First-principles data

## TiTaRu2 (space group Pmma)
MACE-MPA-0 (machine-learned potential) results
average volume per atom: 15.2 A^3/atom

## NaBiS2 (space group R-3m)
DFT-PBEsol results
average volume per atom: 23.4 A^3/atom